## Ba2PtCu (Amm2)
PET-OMAD-S (machine-learned potential) results
volume: 29.0 Å³/atom

## Cr₂MoVN₄ (P6̄m2), under biaxial strain of -1.5% in the (0001) plane
r²SCAN+rVV10 results
volume: 8.4 Å³/atom